{"formula": "monoclinic BaSrCoUO6", "sg": "P21", "xc": "r2SCAN+U", "calculated band-gap energy [eV]": 1.79}
{"formula": "CuGe2", "sg": "Fm-3m", "xc": "r²SCAN", "mean atomic volume [Å^3/atom]": 16.9}
{"formula": "cubic Ti2FeCo3Ge2", "sg": "Pn-3m", "case": "(110) slab", "xc": "r²SCAN", "surface energy per unit area [J m⁻²]": 2.09}
{"formula": "orthorhombic RbSi5P3", "sg": "Pmmn", "xc": "a learned potential, on slabs that it relaxed and DFT didn't", "area-weighted surface energy of the Wulff shape (MLIP-relaxed slabs, no DFT relaxation) [J m⁻²]": 0.67, "fractional contribution of the dominant facet family to the Wulff surface area, using MLFF-relaxed rather than DFT-relaxed slabs [%]": 51, "flatness of the Wulff construction from slabs optimized with a machine-learned interatomic potential and not with DFT": 2.15, "elongation of the Wulff polyhedron based on surface slabs relaxed by a machine-learned force field instead of DFT": 1.14, "ECS sphericity from MLFF-relaxed slabs without DFT relaxation": 0.81}
{"formula": "hexagonal Ti9Mo6N14", "sg": "P63/mcm", "case": "(10-13) slab", "xc": "r²SCAN", "work function [eV]": 3.45}
{"formula": "Y2ThNi2", "sg": "Immm", "case": "(013) surface, no spin", "xc": "r²SCAN", "work function [eV]": 3.21}
{"formula": "Mg3NiO4", "sg": "Cmmm", "xc": "r2SCAN+U", "magnetic moment [μ_B/atom]": 0.00}
{"formula": "tetragonal Ge7Se12F4", "sg": "P-4", "xc": "G0W0@r2SCAN", "calculated Eg^G₀W₀ [eV]": 3.10}
{"formula": "monoclinic ordered AgInSe1.5S0.5", "sg": "C2", "xc": "r2SCAN+rVV10", "mean atomic volume [Å^3/atom]": 26.4}
{"formula": "cubic La4MgNi", "sg": "F-43m", "case": "(111) slab, another cut, no spin", "xc": "r²SCAN", "surface energy per unit area [J m⁻²]": 0.92}
{"formula": "cubic HfRuIrIn", "sg": "F-43m", "case": "(111) slab", "xc": "r²SCAN", "surface energy per unit area [J m⁻²]": 2.57}
{"formula": "tetragonal Ca5Pd2As", "sg": "I4/mcm", "xc": "r²SCAN", "magnetic moment [μ_B/atom]": 0.00}
{"formula": "rhombohedral Ti6Ta3Au4C6", "sg": "R-3m", "xc": "r²SCAN", "mean atomic volume [Å^3/atom]": 13.3}
{"formula": "hexagonal CsY2Te3", "sg": "P63/mmc", "xc": "r2SCAN+rVV10", "calculated band-gap energy [eV]": 0.00}
{"formula": "VFe2Co3Pd6", "sg": "P4/mmm", "xc": "r²SCAN", "mean atomic volume [Å^3/atom]": 13.3}
{"formula": "CaAu", "sg": "Cmcm", "xc": "r²SCAN", "bulk modulus B [GPa]": 53}